Relaxed structures from a DFT study of Si on Zr's site next to Si on Zr's site in ZrO2 (P21/c)

They can include metastable forms and reference structures, such as a clean host or a free molecule. Learned potentials proposed many of the starting structures, and made any amorphous part.

A periodic cell (O96Si2Zr46, charge +1, net moment 1 μB), relaxed in HSE06:
144
Lattice="-4.2653 -10.3944 -5.2491 4.2653 -10.3944 5.2491 -11.1837 5.1972 5.2491" pbc="T T T"
Zr -3.347 -10.082 -3.7
O -4.95 -9.058 -2.671
O -4.493 -11.73 -2.481
O -4.46 -6.532 -2.485
O -7.752 -9.479 -1.867
O -2.603 -4.28 -1.864
O -2.596 -14.687 -1.848
O -2.569 -9.427 -1.845
Zr -6.053 -10.616 -1.512
Zr -6.059 -5.44 -1.539
Zr -3.796 -13.21 -1.101
Zr -8.966 -8.016 -1.11
Zr -3.834 -8.015 -1.059
O -2.068 -17.346 -0.829
O -7.265 -12.084 -0.776
O -2.091 -12.071 -0.774
O -12.438 -6.863 -0.768
O -7.268 -6.885 -0.766
O -2.124 -6.869 -0.719
O -0.221 -3.948 -0.192
O -5.35 -14.35 -0.136
O -0.154 -14.287 -0.119
O -10.542 -9.125 -0.144
O -5.377 -9.144 -0.085
O -0.211 -9.134 -0.111
O -10.497 -3.903 -0.133
O -5.383 -3.949 -0.134
O -0.125 -19.416 0.045
O -4.92 -11.673 0.132
O -10.083 -6.45 0.117
O -4.942 -6.485 0.173
O -3.039 -3.527 0.741
O -3.018 -13.897 0.776
O -8.195 -8.711 0.756
O -3.009 -8.731 0.788
O -13.221 -3.543 0.756
O -8.188 -3.49 0.79
Zr -1.283 -18.005 1.094
Zr -6.497 -12.783 1.094
Zr -1.336 -12.77 1.097
Zr -11.658 -7.557 1.093
Zr -6.524 -7.582 1.127
Zr -1.323 -7.595 1.135
Zr -6.516 -2.35 1.111
Zr -1.375 -2.4 1.136
Zr -11.622 -2.347 1.073
Zr 0.948 -10.213 1.443
Zr -4.228 -15.382 1.519
Zr 0.955 -15.34 1.505
Zr -9.422 -10.18 1.506
Zr -4.25 -10.178 1.537
Zr -9.395 -4.967 1.524
Zr -4.264 -4.974 1.542
Zr 0.921 -4.976 1.505
Zr -4.255 0.219 1.521
O -2.547 -16.507 1.833
O -7.713 -11.318 1.836
O -7.734 -0.862 1.822
O -2.57 -0.938 1.845
O -2.523 -11.288 1.852
O -12.831 -6.086 1.867
O -7.717 -6.122 1.891
O -2.567 -6.141 1.871
O -5.808 -14.262 2.486
O -0.663 -14.265 2.49
O -5.801 -9.05 2.52
O -0.479 -9.094 2.521
O -10.987 -9.039 2.49
O -5.819 -3.852 2.491
O -0.662 -3.873 2.472
O -10.929 -3.808 2.507
O -5.834 1.344 2.486
O -5.373 -16.914 2.725
O -5.368 -11.723 2.745
O -0.177 -11.749 2.731
O -5.394 -1.313 2.737
O -10.514 -11.652 2.761
O -0.22 -6.552 2.761
O -10.491 -6.511 2.751
O -10.539 -1.223 2.762
O -5.388 -6.497 2.866
O 1.953 -9.828 3.304
O -8.636 -9.464 3.348
O -3.478 -14.679 3.395
O -8.583 -14.644 3.381
O -3.448 -9.444 3.397
O -8.645 -4.318 3.434
O -3.449 -4.25 3.358
O -8.728 0.929 3.385
Zr -6.937 -15.798 3.722
Zr -12.064 -10.601 3.725
Zr -6.973 -10.617 3.707
Zr -1.767 -10.622 3.725
Zr -12.079 -5.406 3.712
Zr -1.781 -5.427 3.717
Zr -6.981 -0.199 3.694
Zr -6.976 -5.43 3.794
Zr -12.153 -0.256 3.765
Zr 0.403 -13.253 4.133
Zr -4.684 -13.204 4.135
Zr -9.834 -8.019 4.119
Zr -9.842 -2.789 4.142
Zr -4.694 -2.821 4.124
Zr -9.882 2.451 4.149
Zr -9.877 -13.248 4.155
Zr -4.699 -8.02 4.17
Zr 0.509 -8.028 4.174
O 2.235 -12.149 4.409
O -8.153 -1.688 4.441
O -2.977 -12.079 4.459
O -8.17 -12.048 4.481
O -3.052 -6.816 4.524
O -8.077 -6.997 4.558
O -1.097 -9.136 5.109
O -6.401 -9.028 5.116
O -6.223 -3.976 5.089
O -0.628 -6.517 5.345
O -0.64 -11.673 5.359
O -10.963 -11.6 5.377
O -5.809 -11.583 5.355
O -10.915 -6.464 5.357
O -10.958 -1.295 5.394
O -5.816 -1.275 5.355
O -10.833 3.821 5.588
O -6.039 -6.591 5.708
O -8.895 -8.731 5.987
O -3.917 -8.733 5.978
O 1.255 -8.742 5.984
O -9.032 -3.555 6.009
O -3.902 -3.563 5.982
O -9.08 1.686 6.003
Si -7.427 -7.751 6.062
Zr -2.241 -7.56 6.351
Zr -7.354 -2.356 6.355
Zr -5.198 -10.074 6.768
Zr -5.155 -4.925 6.801
O -8.409 -6.451 7.022
O -8.593 -11.311 7.123
O -8.587 -0.909 7.09
O -3.512 -6.176 7.157
O -6.673 -8.565 7.501
O -6.565 -3.709 7.66
Si -8.244 -5.943 8.585
O -6.613 -6.114 8.766

A periodic cell (O96Si2Zr46), relaxed in HSE06:
144
Lattice="-4.2653 -10.3944 -5.2491 4.2653 -10.3944 5.2491 -11.1837 5.1972 5.2491" pbc="T T T"
Zr -3.376 -10.166 -3.731
O -4.957 -9.069 -2.68
O -4.457 -6.541 -2.49
O -4.528 -11.713 -2.389
O -7.764 -9.472 -1.868
O -2.598 -4.29 -1.877
O -2.597 -14.679 -1.848
O -2.581 -9.457 -1.848
Zr -6.069 -10.616 -1.488
Zr -6.044 -5.435 -1.54
Zr -3.807 -13.209 -1.087
Zr -8.968 -8.008 -1.111
Zr -3.821 -8.034 -1.078
O -2.073 -17.35 -0.832
O -7.284 -12.089 -0.769
O -2.096 -12.075 -0.765
O -7.261 -6.883 -0.774
O -12.447 -6.843 -0.767
O -2.114 -6.882 -0.73
O -0.21 -3.963 -0.199
O -5.356 -14.357 -0.13
O -0.168 -14.298 -0.122
O -10.536 -9.12 -0.149
O -5.372 -9.14 -0.086
O -0.214 -9.138 -0.11
O -10.496 -3.907 -0.131
O -5.367 -3.932 -0.144
O -0.134 -19.436 0.031
O -10.081 -6.449 0.109
O -4.945 -11.679 0.173
O -4.935 -6.472 0.161
O -3.016 -3.511 0.715
O -3.02 -13.898 0.787
O -8.188 -8.707 0.753
O -3.009 -8.734 0.789
O -13.234 -3.57 0.753
O -8.187 -3.483 0.798
Zr -1.278 -18.027 1.092
Zr -6.529 -12.803 1.105
Zr -1.332 -12.771 1.099
Zr -11.665 -7.562 1.081
Zr -6.512 -7.574 1.118
Zr -1.319 -7.597 1.131
Zr -11.643 -2.365 1.074
Zr -1.308 -2.356 1.136
Zr -6.51 -2.342 1.114
Zr 0.965 -10.224 1.445
Zr -4.224 -15.385 1.527
Zr 0.95 -15.353 1.498
Zr -9.423 -10.178 1.503
Zr -4.254 -10.184 1.542
Zr -9.398 -4.97 1.522
Zr 0.928 -4.953 1.489
Zr -4.244 -4.947 1.518
Zr -4.253 0.217 1.524
O -2.54 -16.508 1.831
O -7.72 -11.321 1.839
O -2.561 -0.917 1.838
O -7.74 -0.849 1.818
O -2.523 -11.292 1.857
O -12.812 -6.09 1.873
O -7.711 -6.115 1.871
O -2.56 -6.129 1.854
O -5.805 -14.263 2.492
O -0.651 -14.263 2.489
O -5.802 -9.051 2.516
O -0.463 -9.093 2.531
O -10.99 -9.034 2.487
O -5.817 -3.851 2.488
O -0.649 -3.861 2.475
O -10.933 -3.813 2.509
O -5.842 1.353 2.483
O -5.378 -16.91 2.719
O -0.174 -11.744 2.73
O -10.481 -6.51 2.748
O -5.405 -1.309 2.737
O -5.377 -11.724 2.765
O -10.516 -11.626 2.763
O -5.383 -6.5 2.846
O -0.229 -6.548 2.76
O -10.542 -1.229 2.764
O 2.021 -9.852 3.246
O -8.64 -9.47 3.338
O -3.447 -4.243 3.347
O -3.474 -14.68 3.402
O -8.582 -14.635 3.378
O -3.448 -9.448 3.398
O -8.646 -4.325 3.431
O -8.749 0.965 3.379
Zr -6.948 -15.792 3.715
Zr -12.074 -10.604 3.724
Zr -6.978 -10.625 3.714
Zr -1.762 -10.621 3.725
Zr -12.084 -5.409 3.711
Zr -1.784 -5.419 3.707
Zr -7.01 -0.174 3.684
Zr -6.974 -5.443 3.782
Zr -12.141 -0.256 3.762
Zr -4.685 -13.2 4.145
Zr 0.453 -13.239 4.129
Zr -9.848 -8.027 4.104
Zr -9.845 -2.794 4.14
Zr -4.707 -2.833 4.143
Zr -9.883 -13.252 4.158
Zr -4.707 -8.018 4.162
Zr 0.491 -8.007 4.179
Zr -9.944 2.545 4.153
O 2.337 -12.159 4.339
O -8.163 -1.677 4.43
O -8.179 -12.052 4.484
O -2.974 -12.075 4.465
O -8.079 -7.024 4.513
O -3.049 -6.82 4.509
O -1.106 -9.133 5.11
O -6.407 -9.042 5.105
O -6.243 -3.998 5.096
O -0.629 -6.518 5.343
O -0.628 -11.666 5.355
O -10.968 -11.613 5.376
O -5.82 -11.591 5.365
O -10.919 -6.474 5.352
O -10.956 -1.299 5.396
O -5.825 -1.273 5.353
O -6.045 -6.616 5.653
O -10.822 3.743 5.687
O -8.906 -8.762 5.955
O -3.93 -8.726 5.971
O 1.247 -8.741 5.976
Si -7.447 -7.771 6.033
O -3.929 -3.574 5.991
O -9.034 -3.549 5.994
O -9.049 1.667 5.99
Zr -2.255 -7.557 6.348
Zr -7.363 -2.34 6.349
Zr -5.213 -10.061 6.779
Zr -5.229 -4.976 6.84
O -8.449 -6.485 6.946
O -8.599 -11.324 7.121
O -3.524 -6.177 7.15
O -8.596 -0.91 7.092
O -6.713 -8.588 7.485
O -6.565 -3.655 7.658
O -6.51 -6.087 8.475
Si -8.146 -5.954 8.492

A periodic cell (O96Si2Zr46, charge +1, net moment 1 μB), relaxed in DD-r2SCAN (20.6% exact exchange):
144
Lattice="-4.2734 -10.3983 -5.2344 4.2734 -10.3983 5.2344 -11.1317 5.1992 5.2344" pbc="T T T"
Zr -3.352 -10.084 -3.679
O -4.953 -9.057 -2.652
O -4.479 -11.737 -2.484
O -4.448 -6.534 -2.479
O -2.614 -14.715 -1.821
O -7.75 -9.504 -1.841
O -2.582 -9.449 -1.815
O -2.614 -4.294 -1.842
Zr -6.042 -10.62 -1.503
Zr -6.045 -5.437 -1.53
Zr -3.793 -13.211 -1.096
Zr -8.947 -8.016 -1.104
Zr -3.828 -8.01 -1.049
O -2.048 -17.376 -0.843
O -7.238 -12.115 -0.786
O -2.076 -12.098 -0.786
O -12.392 -6.887 -0.778
O -7.235 -6.91 -0.778
O -2.105 -6.885 -0.732
O -0.228 -3.946 -0.184
O -5.344 -14.36 -0.128
O -0.163 -14.299 -0.108
O -5.37 -9.151 -0.074
O -10.522 -9.134 -0.135
O -0.218 -9.143 -0.102
O -5.373 -3.951 -0.122
O -10.476 -3.91 -0.125
O -0.133 -19.441 0.049
O -4.902 -11.679 0.126
O -10.047 -6.455 0.113
O -4.922 -6.486 0.173
O -3.024 -13.884 0.794
O -8.185 -8.697 0.773
O -3.013 -8.714 0.808
O -13.2 -3.518 0.781
O -8.177 -3.477 0.808
O -3.041 -3.512 0.756
Zr -1.278 -18.02 1.095
Zr -6.481 -12.803 1.094
Zr -1.329 -12.781 1.097
Zr -11.623 -7.568 1.092
Zr -6.5 -7.594 1.128
Zr -1.311 -7.605 1.132
Zr -11.58 -2.355 1.075
Zr -6.49 -2.362 1.113
Zr -1.372 -2.409 1.134
Zr 0.954 -10.229 1.444
Zr -4.213 -15.397 1.515
Zr 0.953 -15.355 1.505
Zr -9.392 -10.191 1.504
Zr -4.236 -10.19 1.536
Zr -9.366 -4.978 1.521
Zr -4.249 -4.985 1.546
Zr 0.921 -4.983 1.503
Zr -4.24 0.211 1.521
O -2.516 -16.497 1.813
O -7.673 -11.308 1.816
O -2.494 -11.274 1.832
O -12.777 -6.07 1.849
O -2.543 -0.925 1.831
O -7.692 -0.85 1.804
O -7.676 -6.111 1.874
O -2.538 -6.127 1.853
O -5.79 -14.272 2.487
O -0.66 -14.268 2.494
O -5.783 -9.055 2.523
O -0.473 -9.105 2.522
O -10.956 -9.043 2.493
O -5.806 -3.859 2.5
O -0.66 -3.875 2.473
O -10.898 -3.815 2.508
O -5.814 1.342 2.488
O -5.341 -16.926 2.713
O -0.158 -11.756 2.722
O -5.337 -11.734 2.732
O -0.201 -6.562 2.749
O -10.446 -6.52 2.739
O -5.362 -1.322 2.729
O -10.468 -11.658 2.753
O -10.489 -1.235 2.75
O -5.356 -6.504 2.858
O 1.966 -9.846 3.303
O -8.561 -14.667 3.396
O -3.469 -14.708 3.405
O -8.612 -9.486 3.354
O -3.442 -9.469 3.407
O -8.627 -4.345 3.445
O -3.439 -4.272 3.367
O -8.703 0.909 3.391
Zr -6.903 -15.802 3.714
Zr -12.016 -10.602 3.719
Zr -6.938 -10.62 3.698
Zr -1.748 -10.622 3.717
Zr -12.027 -5.406 3.706
Zr -1.759 -5.429 3.71
Zr -6.945 -0.199 3.686
Zr -6.945 -5.432 3.788
Zr -12.097 -0.246 3.751
Zr 0.421 -13.251 4.125
Zr -9.839 -13.248 4.148
Zr -4.656 -13.207 4.126
Zr -9.793 -8.022 4.11
Zr -9.8 -2.79 4.132
Zr -4.671 -2.828 4.126
Zr -9.838 2.454 4.125
Zr -4.677 -8.022 4.168
Zr 0.531 -8.037 4.158
O 2.272 -12.163 4.384
O -2.935 -12.108 4.433
O -8.097 -1.713 4.413
O -8.115 -12.071 4.457
O -8.027 -7.018 4.536
O -3.017 -6.838 4.501
O -1.079 -9.142 5.101
O -6.374 -9.043 5.112
O -6.201 -3.991 5.095
O -0.609 -11.676 5.343
O -5.76 -11.592 5.335
O -10.859 -6.47 5.339
O -0.598 -6.521 5.326
O -5.773 -1.279 5.339
O -10.905 -11.611 5.363
O -10.898 -1.292 5.374
O -10.765 3.823 5.571
O -5.998 -6.616 5.697
O -8.858 -8.727 5.982
O -3.894 -8.727 5.979
O 1.262 -8.733 5.984
Si -7.389 -7.767 6.048
O -3.89 -3.56 5.993
O -8.997 -3.542 6.011
O -9.05 1.707 6.005
Zr -2.209 -7.57 6.334
Zr -7.311 -2.364 6.343
Zr -5.157 -10.091 6.749
Zr -5.141 -4.95 6.81
O -8.358 -6.453 6.993
O -8.523 -11.294 7.09
O -3.472 -6.172 7.131
O -8.522 -0.889 7.055
O -6.644 -8.586 7.491
O -6.534 -3.707 7.657
Si -8.165 -5.947 8.551
O -6.539 -6.117 8.699

A periodic cell (O96Si2Zr46), relaxed in DD-r2SCAN (20.6% exact exchange):
144
Lattice="-4.2734 -10.3983 -5.2344 4.2734 -10.3983 5.2344 -11.1317 5.1992 5.2344" pbc="T T T"
Zr -3.384 -10.18 -3.718
O -4.959 -9.073 -2.665
O -4.442 -6.545 -2.485
O -4.516 -11.72 -2.387
O -2.607 -4.306 -1.855
O -2.609 -14.709 -1.821
O -7.76 -9.497 -1.844
O -2.594 -9.482 -1.823
Zr -6.055 -10.62 -1.479
Zr -6.029 -5.434 -1.531
Zr -3.8 -13.212 -1.08
Zr -8.946 -8.01 -1.106
Zr -3.812 -8.034 -1.072
O -2.05 -17.379 -0.843
O -7.253 -12.115 -0.777
O -2.079 -12.103 -0.776
O -12.404 -6.866 -0.775
O -7.227 -6.907 -0.784
O -2.095 -6.901 -0.743
O -0.217 -3.967 -0.188
O -5.347 -14.367 -0.121
O -0.172 -14.309 -0.111
O -10.512 -9.13 -0.141
O -5.362 -9.147 -0.076
O -0.219 -9.148 -0.104
O -10.473 -3.915 -0.124
O -5.358 -3.937 -0.131
O -0.141 -19.458 0.029
O -10.044 -6.456 0.105
O -4.922 -11.686 0.17
O -4.911 -6.476 0.16
O -3.014 -3.503 0.728
O -3.022 -13.888 0.805
O -8.174 -8.696 0.77
O -3.008 -8.721 0.804
O -13.209 -3.555 0.773
O -8.174 -3.472 0.815
Zr -1.269 -18.042 1.093
Zr -6.505 -12.819 1.105
Zr -1.323 -12.784 1.1
Zr -11.627 -7.575 1.081
Zr -6.486 -7.586 1.119
Zr -1.307 -7.608 1.128
Zr -11.602 -2.375 1.074
Zr -6.485 -2.355 1.114
Zr -1.299 -2.365 1.136
Zr 0.967 -10.238 1.441
Zr -4.207 -15.401 1.523
Zr 0.952 -15.367 1.498
Zr -9.389 -10.19 1.501
Zr -4.237 -10.195 1.541
Zr -9.367 -4.983 1.519
Zr -4.226 -4.959 1.521
Zr 0.93 -4.967 1.489
Zr -4.235 0.207 1.524
O -2.509 -16.501 1.812
O -7.676 -11.312 1.821
O -2.494 -11.28 1.838
O -2.529 -6.119 1.838
O -2.536 -0.909 1.827
O -7.698 -0.838 1.801
O -12.758 -6.081 1.855
O -7.669 -6.106 1.857
O -5.783 -14.273 2.493
O -0.646 -14.269 2.492
O -5.782 -9.057 2.52
O -0.46 -9.106 2.526
O -10.954 -9.042 2.489
O -5.799 -3.858 2.494
O -0.642 -3.866 2.478
O -10.899 -3.821 2.508
O -5.82 1.35 2.483
O -5.344 -16.923 2.708
O -0.154 -11.753 2.721
O -0.205 -6.561 2.749
O -10.435 -6.521 2.736
O -5.372 -1.317 2.729
O -5.343 -11.735 2.755
O -10.467 -11.638 2.754
O -5.349 -6.506 2.838
O -10.493 -1.24 2.753
O 2.019 -9.861 3.255
O -8.612 -9.492 3.346
O -8.554 -14.656 3.385
O -3.463 -14.709 3.411
O -3.438 -9.471 3.406
O -8.624 -4.35 3.44
O -3.432 -4.264 3.355
O -8.723 0.945 3.386
Zr -6.912 -15.799 3.707
Zr -12.021 -10.607 3.718
Zr -6.94 -10.628 3.707
Zr -1.741 -10.623 3.717
Zr -12.034 -5.411 3.702
Zr -1.757 -5.423 3.701
Zr -6.973 -0.175 3.677
Zr -6.939 -5.444 3.775
Zr -12.085 -0.25 3.751
Zr -9.842 -13.257 4.149
Zr -4.655 -13.205 4.136
Zr 0.468 -13.241 4.123
Zr -9.803 -8.03 4.097
Zr -9.8 -2.796 4.129
Zr -4.678 -2.836 4.137
Zr -9.901 2.544 4.14
Zr -4.682 -8.02 4.159
Zr 0.523 -8.025 4.159
O 2.354 -12.169 4.322
O -2.934 -12.103 4.439
O -8.106 -1.703 4.404
O -8.123 -12.077 4.461
O -8.028 -7.041 4.499
O -3.012 -6.84 4.487
O -6.378 -9.053 5.104
O -1.084 -9.141 5.099
O -6.214 -4.007 5.095
O -0.599 -11.672 5.339
O -5.771 -11.6 5.347
O -10.861 -6.48 5.334
O -0.596 -6.523 5.325
O -5.78 -1.277 5.337
O -10.906 -11.623 5.361
O -10.894 -1.301 5.376
O -6.001 -6.633 5.643
O -10.766 3.742 5.664
O -8.864 -8.752 5.956
O -3.902 -8.722 5.97
O 1.259 -8.734 5.976
Si -7.404 -7.782 6.023
O -3.906 -3.566 5.993
O -8.996 -3.54 5.995
O -9.01 1.674 5.989
Zr -2.217 -7.569 6.33
Zr -7.315 -2.351 6.336
Zr -5.171 -10.076 6.762
Zr -5.195 -4.991 6.832
O -8.392 -6.476 6.928
O -8.528 -11.309 7.088
O -3.478 -6.173 7.122
O -8.529 -0.898 7.061
O -6.677 -8.595 7.476
O -6.529 -3.663 7.649
O -6.459 -6.089 8.446
Si -8.089 -5.951 8.473

A periodic cell (O96Si2Zr46, charge +1, net moment 1 μB), relaxed in r2SCAN:
144
Lattice="-4.2817 -10.4501 -5.2588 4.2817 -10.4501 5.2588 -11.1779 5.2251 5.2588" pbc="T T T"
Zr -3.367 -10.146 -3.709
O -4.972 -9.106 -2.672
O -4.488 -11.796 -2.484
O -4.456 -6.57 -2.49
O -2.619 -14.795 -1.824
O -7.776 -9.554 -1.845
O -2.594 -9.507 -1.821
O -2.62 -4.318 -1.846
Zr -6.061 -10.678 -1.507
Zr -6.062 -5.47 -1.535
Zr -3.806 -13.286 -1.101
Zr -8.978 -8.061 -1.111
Zr -3.842 -8.061 -1.061
O -2.052 -17.466 -0.851
O -7.262 -12.176 -0.793
O -2.081 -12.165 -0.795
O -12.439 -6.923 -0.787
O -7.259 -6.948 -0.786
O -2.111 -6.928 -0.742
O -0.231 -3.972 -0.184
O -5.366 -14.434 -0.128
O -0.167 -14.371 -0.11
O -10.561 -9.179 -0.138
O -5.392 -9.198 -0.078
O -0.224 -9.189 -0.106
O -5.396 -3.971 -0.125
O -10.517 -3.931 -0.127
O -0.141 -19.54 0.038
O -4.915 -11.737 0.131
O -10.08 -6.486 0.114
O -4.935 -6.517 0.174
O -3.036 -13.951 0.805
O -3.025 -8.756 0.816
O -8.214 -8.737 0.783
O -13.252 -3.535 0.79
O -8.208 -3.491 0.817
O -3.049 -3.528 0.762
Zr -1.278 -18.106 1.102
Zr -6.501 -12.86 1.102
Zr -1.333 -12.841 1.105
Zr -11.661 -7.602 1.099
Zr -6.521 -7.625 1.137
Zr -1.317 -7.639 1.14
Zr -11.622 -2.364 1.081
Zr -6.514 -2.367 1.121
Zr -1.364 -2.41 1.139
Zr 0.947 -10.272 1.444
Zr -4.23 -15.471 1.521
Zr 0.954 -15.425 1.511
Zr -9.428 -10.237 1.509
Zr -4.255 -10.236 1.541
Zr -9.403 -4.998 1.526
Zr -4.264 -5.002 1.548
Zr 0.92 -5.006 1.508
Zr -4.257 0.215 1.526
O -2.526 -16.577 1.817
O -7.701 -11.361 1.822
O -2.506 -11.328 1.836
O -2.553 -0.926 1.836
O -7.722 -0.849 1.808
O -2.547 -6.153 1.855
O -12.82 -6.097 1.85
O -7.705 -6.138 1.879
O -5.817 -14.343 2.498
O -0.668 -14.34 2.504
O -0.485 -9.15 2.529
O -11.001 -9.089 2.502
O -5.81 -9.1 2.534
O -5.83 -3.876 2.508
O -0.665 -3.893 2.486
O -10.943 -3.834 2.517
O -5.84 1.35 2.497
O -5.359 -17.011 2.728
O -5.356 -11.794 2.748
O -0.16 -11.816 2.736
O -5.382 -1.327 2.744
O -10.505 -11.719 2.766
O -10.483 -6.554 2.752
O -0.2 -6.597 2.765
O -10.527 -1.243 2.765
O -5.376 -6.537 2.873
O 1.957 -9.885 3.325
O -3.486 -14.786 3.427
O -8.597 -14.744 3.416
O -8.648 -9.537 3.377
O -3.459 -9.52 3.428
O -3.454 -4.297 3.388
O -8.742 0.912 3.416
O -8.661 -4.369 3.464
Zr -6.93 -15.886 3.733
Zr -12.061 -10.66 3.738
Zr -6.965 -10.678 3.72
Zr -1.757 -10.681 3.737
Zr -1.766 -5.461 3.729
Zr -12.077 -5.439 3.723
Zr -6.975 -0.202 3.706
Zr -6.972 -5.463 3.808
Zr -12.144 -0.256 3.772
Zr -4.68 -13.279 4.144
Zr 0.414 -13.322 4.144
Zr -9.838 -8.065 4.126
Zr -9.842 -2.808 4.148
Zr -4.693 -2.845 4.139
Zr -9.881 -13.318 4.166
Zr -4.698 -8.067 4.185
Zr 0.531 -8.085 4.174
Zr -9.887 2.467 4.153
O -2.952 -12.171 4.45
O 2.266 -12.221 4.405
O -8.131 -1.725 4.427
O -8.149 -12.137 4.473
O -3.031 -6.876 4.516
O -8.064 -7.053 4.557
O -1.091 -9.19 5.122
O -6.407 -9.086 5.139
O -6.229 -4.009 5.114
O -10.944 -11.669 5.389
O -0.616 -11.735 5.37
O -5.785 -11.647 5.363
O -0.602 -6.554 5.353
O -10.902 -6.502 5.364
O -10.94 -1.301 5.401
O -5.797 -1.283 5.365
O -10.816 3.839 5.601
O -6.027 -6.642 5.725
O -8.9 -8.763 6.018
O -3.915 -8.766 6.012
O 1.26 -8.774 6.017
O -9.037 -3.558 6.041
O -3.909 -3.572 6.023
O -9.086 1.714 6.039
Si -7.421 -7.801 6.077
Zr -2.22 -7.604 6.365
Zr -7.343 -2.37 6.371
Zr -5.186 -10.134 6.783
Zr -5.162 -4.967 6.834
O -8.397 -6.473 7.027
O -8.56 -11.346 7.117
O -8.56 -0.892 7.084
O -3.489 -6.197 7.156
O -6.675 -8.615 7.528
O -6.571 -3.728 7.69
Si -8.223 -5.969 8.596
O -6.582 -6.139 8.733

A periodic cell (O96Si2Zr46), relaxed in r2SCAN:
144
Lattice="-4.2817 -10.4501 -5.2588 4.2817 -10.4501 5.2588 -11.1779 5.2251 5.2588" pbc="T T T"
Zr -3.393 -10.227 -3.737
O -4.976 -9.118 -2.679
O -4.451 -6.579 -2.494
O -4.526 -11.779 -2.396
O -2.612 -4.329 -1.86
O -2.616 -14.786 -1.825
O -7.785 -9.547 -1.847
O -2.602 -9.534 -1.827
Zr -6.074 -10.678 -1.482
Zr -6.046 -5.466 -1.536
Zr -3.814 -13.284 -1.088
Zr -8.978 -8.055 -1.114
Zr -3.827 -8.079 -1.078
O -2.054 -17.47 -0.852
O -7.278 -12.179 -0.785
O -2.086 -12.167 -0.786
O -12.447 -6.904 -0.786
O -7.251 -6.945 -0.792
O -2.101 -6.94 -0.751
O -0.219 -3.987 -0.191
O -5.369 -14.441 -0.123
O -0.177 -14.381 -0.114
O -10.552 -9.176 -0.145
O -5.384 -9.194 -0.078
O -0.224 -9.194 -0.108
O -5.38 -3.957 -0.134
O -10.514 -3.935 -0.126
O -0.146 -19.557 0.025
O -10.077 -6.486 0.106
O -4.937 -11.744 0.172
O -4.926 -6.508 0.163
O -3.025 -3.519 0.735
O -3.035 -13.954 0.814
O -3.02 -8.762 0.814
O -8.204 -8.736 0.779
O -13.259 -3.567 0.783
O -8.204 -3.487 0.823
Zr -1.271 -18.127 1.102
Zr -6.528 -12.879 1.113
Zr -1.328 -12.843 1.107
Zr -11.667 -7.608 1.086
Zr -6.508 -7.619 1.128
Zr -1.31 -7.643 1.137
Zr -11.642 -2.382 1.081
Zr -6.508 -2.361 1.122
Zr -1.304 -2.372 1.143
Zr 0.966 -10.284 1.444
Zr -4.224 -15.475 1.527
Zr 0.953 -15.437 1.504
Zr -9.426 -10.237 1.506
Zr -4.256 -10.242 1.546
Zr -9.404 -5.003 1.524
Zr -4.243 -4.979 1.526
Zr 0.93 -4.986 1.493
Zr -4.254 0.211 1.529
O -2.519 -16.581 1.816
O -7.705 -11.364 1.825
O -2.506 -11.334 1.841
O -2.538 -6.147 1.841
O -2.547 -0.91 1.832
O -7.726 -0.839 1.804
O -12.803 -6.105 1.856
O -7.699 -6.133 1.861
O -5.81 -14.345 2.503
O -0.654 -14.34 2.502
O -0.469 -9.152 2.535
O -11.001 -9.087 2.498
O -5.809 -9.101 2.53
O -5.825 -3.876 2.504
O -0.649 -3.885 2.488
O -10.944 -3.84 2.518
O -5.846 1.357 2.492
O -5.362 -17.009 2.722
O -0.157 -11.813 2.735
O -10.472 -6.555 2.749
O -5.391 -1.324 2.744
O -5.363 -11.795 2.768
O -10.503 -11.698 2.768
O -0.204 -6.597 2.764
O -10.529 -1.248 2.766
O -5.369 -6.54 2.854
O 2.018 -9.904 3.276
O -3.479 -14.786 3.431
O -8.59 -14.733 3.407
O -8.648 -9.543 3.367
O -3.456 -9.523 3.427
O -3.448 -4.29 3.376
O -8.759 0.946 3.407
O -8.658 -4.375 3.459
Zr -6.938 -15.882 3.726
Zr -12.067 -10.664 3.737
Zr -6.968 -10.686 3.726
Zr -1.75 -10.682 3.736
Zr -1.764 -5.457 3.72
Zr -12.08 -5.443 3.721
Zr -7.002 -0.18 3.696
Zr -6.967 -5.476 3.796
Zr -12.131 -0.258 3.771
Zr 0.462 -13.311 4.14
Zr -9.849 -8.074 4.112
Zr -9.843 -2.814 4.146
Zr -9.884 -13.326 4.167
Zr -4.679 -13.276 4.153
Zr -4.703 -8.065 4.176
Zr 0.523 -8.074 4.174
Zr -4.701 -2.855 4.154
Zr -9.946 2.557 4.155
O 2.355 -12.229 4.344
O -8.139 -1.715 4.418
O -2.95 -12.167 4.456
O -8.157 -12.14 4.477
O -8.066 -7.077 4.518
O -3.027 -6.878 4.502
O -1.095 -9.189 5.12
O -6.411 -9.098 5.129
O -6.243 -4.028 5.118
O -10.946 -11.681 5.388
O -5.795 -11.656 5.372
O -0.605 -11.731 5.366
O -0.6 -6.556 5.35
O -10.905 -6.512 5.359
O -10.936 -1.307 5.403
O -5.805 -1.282 5.363
O -6.032 -6.663 5.673
O -10.808 3.762 5.692
O -8.908 -8.791 5.988
O -3.922 -8.762 6.002
O 1.257 -8.775 6.009
O -9.036 -3.555 6.026
O -3.929 -3.581 6.026
O -9.05 1.687 6.023
Si -7.44 -7.816 6.052
Zr -2.229 -7.602 6.36
Zr -7.347 -2.357 6.366
Zr -5.199 -10.122 6.793
Zr -5.224 -5.013 6.862
O -8.435 -6.502 6.96
O -8.566 -11.361 7.116
O -3.498 -6.199 7.148
O -8.568 -0.899 7.089
O -6.709 -8.631 7.512
O -6.568 -3.682 7.685
O -6.493 -6.116 8.491
Si -8.133 -5.978 8.515
